{"compound": "tetragonal PbTiO3(001) film (space group P4mm) between two short-circuited RuO2-terminated SrRuO3(001) electrodes", "system": "monodomain ferroelectric of 17 cation planes with PbO terminations, biaxially strained by -3%, cubic-perovskite-type SrRuO3 epitaxially strained to it, atomically sharp interfaces", "method": "TASK on r²SCAN+rVV10 geometries", "remark": "the same calculation in HSE06 missed its lab check; sensitive to spin; carriers spilled into the film in r2SCAN+rVV10, so barriers and fields reflect a pinned band edge, not the interface", "electron Schottky barrier height with polarization pointing away from the interface [eV]": 2.08, "n-type SBH (polarization into the interface) [eV]": -0.26, "hole injection barrier at the electrode from which the polarization points away [eV]": 0.49, "Schottky barrier for holes ΦBp (P toward the contact) [eV]": 2.83}
{"compound": "tetragonal BaTiO3(001) film (space group P4mm) between two short-circuited RuO2-terminated SrRuO3(001) electrodes", "system": "17 cation planes thick, ending in BaO, cubic perovskite SrRuO3 strained to fit the film, abrupt single-domain model, with Ca in place of all the outermost cations at its top interface, polarized toward the top interface", "method": "HSE06 band edges on the r²SCAN+rVV10 line-up", "remark": "this method missed its lab check; sensitive to spin", "electron Schottky barrier height with polarization pointing away from the interface [eV]": 1.50, "n-type SBH (polarization into the interface) [eV]": 0.75, "hole injection barrier at the electrode from which the polarization points away [eV]": 1.82, "Schottky barrier for holes ΦBp (P toward the contact) [eV]": 2.57}
{"compound": "Pt(001)/P4mm-PbTiO3(001)/Pt(001) junction in short circuit", "system": "17 cation planes with PbO outermost, ε_biaxial = -3%, Pt in the fcc structure strained to the film's in-plane cell, sharp-interface monodomain model", "method": "LDA on r²SCAN+rVV10 geometries", "remark": "the same calculation in HSE06 missed its lab check; a band edge may be pinned at the Fermi level", "electron Schottky barrier height with polarization pointing away from the interface [eV]": 1.41, "n-type SBH (polarization into the interface) [eV]": 0.67, "hole injection barrier at the electrode from which the polarization points away [eV]": 0.26, "Schottky barrier for holes ΦBp (P toward the contact) [eV]": 1.00}
{"compound": "ferroelectric o-phase (Pca21) Hf0.5Zr0.5O2 (111) layer between two grounded Ru (0001) contacts", "system": "6 cation planes thick, ordered alloy, at +1% biaxial strain, hcp Ru strained to fit the film, abrupt single-domain model, polarization counted from cubic fluorite", "method": "PBEsol on r²SCAN+rVV10 geometries", "remark": "the same calculation in HSE06 missed its lab check", "electron Schottky barrier height with polarization pointing away from the interface [eV]": 1.56, "n-type SBH (polarization into the interface) [eV]": 1.74, "hole injection barrier at the electrode from which the polarization points away [eV]": 2.42, "Schottky barrier for holes ΦBp (P toward the contact) [eV]": 2.24}
{"compound": "a shorted capacitor of polar (Pca21) HfO2 (001) between Pt(111) electrodes", "system": "8 cation planes thick, fcc Pt strained to fit the film, abrupt single-domain model, polarization counted from cubic fluorite", "method": "TASK on r²SCAN+rVV10 geometries", "remark": "the same calculation in HSE06 missed its lab check; the electrode is strained by up to 6.2%; an electrode reconstructed", "electron Schottky barrier height with polarization pointing away from the interface [eV]": 3.70, "n-type SBH (polarization into the interface) [eV]": 3.98, "hole injection barrier at the electrode from which the polarization points away [eV]": 2.16, "Schottky barrier for holes ΦBp (P toward the contact) [eV]": 1.88}
{"compound": "ferroelectric o-phase (Pca21) Hf0.5Zr0.5O2 (001) layer between two grounded W (110) contacts", "system": "8 cation planes thick, ordered alloy, bcc W strained to fit the film, abrupt single-domain model, polarization counted from cubic fluorite, with 1 O added for each outermost cation at its top interface, polarized away from the top interface", "method": "PBEsol on r²SCAN+rVV10 geometries", "remark": "the same calculation in HSE06 missed its lab check", "electron Schottky barrier height with polarization pointing away from the interface [eV]": 1.81, "n-type SBH (polarization into the interface) [eV]": 1.63, "hole injection barrier at the electrode from which the polarization points away [eV]": 2.24, "Schottky barrier for holes ΦBp (P toward the contact) [eV]": 2.42}
{"compound": "a shorted capacitor of tetragonal (P4mm) PbTiO3 (001) between V(001) electrodes", "system": "16 cation planes thick, ending in TiO2 below and PbO above, bcc V strained to fit the film, abrupt single-domain model, polarized away from the top interface", "method": "spin-polarized r²SCAN+rVV10 on geometries relaxed without spin", "remark": "the same calculation in HSE06 missed its lab check; the electrode is strained by up to 7.9%; sensitive to the k-mesh; carriers spilled into the film in r2SCAN+rVV10, so barriers and fields reflect a pinned band edge, not the interface", "electron Schottky barrier height with polarization pointing away from the interface [eV]": -0.03, "n-type SBH (polarization into the interface) [eV]": -0.24, "hole injection barrier at the electrode from which the polarization points away [eV]": 2.03, "Schottky barrier for holes ΦBp (P toward the contact) [eV]": 2.24}
{"compound": "ferroelectric o-phase (Pca21) Hf0.5Zr0.5O2 (001) layer between two grounded Mo (110) contacts", "system": "8 cation planes thick, ordered alloy, bcc Mo strained to fit the film, abrupt single-domain model, polarization counted from cubic fluorite, with Ti in place of all the outermost cations at its top interface, polarized toward the top interface", "method": "TASK on r²SCAN+rVV10 geometries", "remark": "the same calculation in HSE06 missed its lab check", "electron Schottky barrier height with polarization pointing away from the interface [eV]": 2.10, "n-type SBH (polarization into the interface) [eV]": 2.41, "hole injection barrier at the electrode from which the polarization points away [eV]": 3.26, "Schottky barrier for holes ΦBp (P toward the contact) [eV]": 2.94}
{"compound": "Al(001)/P4mm-PbTiO3(001)/Al(001) junction in short circuit", "system": "17 cation planes thick, ending in TiO2, fcc Al strained to fit the film, abrupt single-domain model", "method": "PBEsol with a finer k-mesh on r²SCAN+rVV10 geometries", "remark": "the same calculation in HSE06 missed its lab check; sensitive to the k-mesh; carriers spilled into the film in r2SCAN+rVV10, so barriers and fields reflect a pinned band edge, not the interface", "electron Schottky barrier height with polarization pointing away from the interface [eV]": 0.00, "n-type SBH (polarization into the interface) [eV]": -0.29, "hole injection barrier at the electrode from which the polarization points away [eV]": 1.64, "Schottky barrier for holes ΦBp (P toward the contact) [eV]": 1.93}
{"compound": "short-circuited metal-insulator-metal stack (metal: Pt(111), insulator: wurtzite Al0.67Sc0.33N(0001))", "system": "8 cation planes thick, ordered alloy with zigzag chains of the rarer cation, fcc Pt strained to fit the film, single domain, with 1 N added for each outermost cation at its top interface, polarized away from the top interface", "method": "LDA on r²SCAN+rVV10 geometries", "remark": "the same calculation in HSE06 missed its lab check; an interface reacted", "electron Schottky barrier height with polarization pointing away from the interface [eV]": 1.85, "n-type SBH (polarization into the interface) [eV]": 1.73, "hole injection barrier at the electrode from which the polarization points away [eV]": 0.88, "Schottky barrier for holes ΦBp (P toward the contact) [eV]": 1.00}
{"compound": "a shorted capacitor of tetragonal (P4mm) BaTiO3 (001) between TiN(001) electrodes", "system": "17 cation planes thick, ending in BaO, rock-salt TiN strained to fit the film, abrupt single-domain model", "method": "PBEsol with a finer k-mesh on r²SCAN+rVV10 geometries", "remark": "the same calculation in HSE06 missed its lab check; the electrode is strained by up to 6.1%; carriers spilled into the film in r2SCAN+rVV10, so barriers and fields reflect a pinned band edge, not the interface", "electron Schottky barrier height with polarization pointing away from the interface [eV]": -0.49, "n-type SBH (polarization into the interface) [eV]": 0.07, "hole injection barrier at the electrode from which the polarization points away [eV]": 2.32, "Schottky barrier for holes ΦBp (P toward the contact) [eV]": 1.76}
{"compound": "w-GaN(0001) parallel-plate capacitor (NiAl(110) plates, shorted, V = 0)", "system": "film thickness 8 cation planes, CsCl-structured NiAl strained in-plane to match the film, atomically sharp interfaces, single-domain state", "method": "RPBE on r²SCAN+rVV10 geometries", "remark": "the same calculation in HSE06 missed its lab check; a band edge is near the Fermi level in r2SCAN+rVV10, so carriers may spill into the film; in GaN, electron barriers came out too high and hole barriers too low", "electron Schottky barrier height with polarization pointing away from the interface [eV]": 0.16, "n-type SBH (polarization into the interface) [eV]": 0.94, "hole injection barrier at the electrode from which the polarization points away [eV]": 1.85, "Schottky barrier for holes ΦBp (P toward the contact) [eV]": 1.07}
{"compound": "tetragonal PbTiO3(001) film (space group P4mm) between two short-circuited SrO-terminated SrNbO3(001) electrodes", "system": "monodomain ferroelectric of 17 cation planes with TiO2 terminations, cubic-perovskite-type SrNbO3 epitaxially strained to it, atomically sharp interfaces", "method": "spin-polarized r²SCAN+rVV10 on geometries relaxed without spin", "remark": "the same calculation in HSE06 missed its lab check; sensitive to the k-mesh; carriers spilled into the film in r2SCAN+rVV10, so barriers and fields reflect a pinned band edge, not the interface", "electron Schottky barrier height with polarization pointing away from the interface [eV]": -0.02, "n-type SBH (polarization into the interface) [eV]": -0.49, "hole injection barrier at the electrode from which the polarization points away [eV]": 1.93, "Schottky barrier for holes ΦBp (P toward the contact) [eV]": 2.40}
{"compound": "short-circuited TiN(111)/AlN(0001)/TiN(111) capacitor with a wurtzite film and N-terminated electrodes", "system": "tFE = 8 cation layers, TiN (rock salt) strained to the FE, abrupt interfaces, single domain", "method": "PBEsol on r²SCAN+rVV10 geometries", "remark": "the same calculation in HSE06 missed its lab check; an electrode reconstructed; sensitive to the k-mesh", "electron Schottky barrier height with polarization pointing away from the interface [eV]": 2.38, "n-type SBH (polarization into the interface) [eV]": 2.74, "hole injection barrier at the electrode from which the polarization points away [eV]": 1.85, "Schottky barrier for holes ΦBp (P toward the contact) [eV]": 1.49}